Task: estimate the HSE03 result for a neutral P-on-N antisite defect (site 1 of 3) in In6N3PAs2 (Cm) (36-atom supercell) (remark: doubtful).
Answer: computed gap between filled and empty levels 0.069 eV

Task: estimate the r2SCAN+rVV10 result for SnSi8C (P1).
Answer: computed gap between filled and empty levels 0.000 eV

Q: What does HSE06 give for a substitutional Ir impurity at the Cd site in stannite SnCdCu2Te4 (on 1 of 4 sublattice sites) (remark: doubtful: the moment doesn't fit the electron count, so bands are partly filled on this k-mesh)?
A: The computed gap between filled and empty levels is 0.000 eV, the net spin moment of the cell is 0.750 μB and the largest spin moment on one atom is 0.390 μB.

Q: What does rVV10 give for a neutral Te-site vacancy (site 2 of 8) in VMo2WTe8 (P3m1) (36-atom supercell)?
A: The computed gap between filled and empty levels is 0.000 eV.

Q: What does rVV10 give for a neutral Nb-site vacancy in NbTeBr3 (P2/c) (40-atom supercell)?
A: The computed gap between filled and empty levels is 0.122 eV.

Task: estimate the optB88-vdW result for a substitutional W impurity at the Ag site in orthorhombic AgCNS (Pnnm) (on 1 of 8 sublattice sites) (remark: doubtful).
Answer: computed gap between filled and empty levels 0.166 eV

Q: What does PBE0 give for a neutral Sr vacancy (9-fold site) in Sr2As (I4/mmm) (30-atom cell) (remark: doubtful)?
A: The computed gap between filled and empty levels is 0.000 eV, the net spin moment of the cell is 0.500 μB and the largest spin moment on one atom is 0.026 μB.

Task: estimate the LDA result for CdPb5S3Se3 (Pmm2).
Answer: computed gap between filled and empty levels 0.093 eV

Task: estimate the vdW-DF2 result for a substitutional Te impurity at the S site (site 3 of 8) in Hg3Cd5S8 (P3m1) (on 1 of 24 sublattice sites).
Answer: computed gap between filled and empty levels 0.000 eV

Q: What does LDA give for Ga substituting for Hg in Cu2HgSiSTe3 (Cm) (1 in 4)?
A: The computed gap between filled and empty levels is 0.000 eV.

Task: estimate the HSE06 result for B substituting for Si (next to 4 Si) in GeSi2 (Pmna) (1 in 16) (remark: doubtful).
Answer: computed gap between filled and empty levels 0.000 eV

Q: What does DD-r2SCANH give for a substitutional Sb impurity at the S site in MgFr2S2 (Ibam) (on 1 of 12 sublattice sites)?
A: The computed gap between filled and empty levels is 2.254 eV, the net spin moment of the cell is 1 μB and the largest spin moment on one atom is 0.492 μB.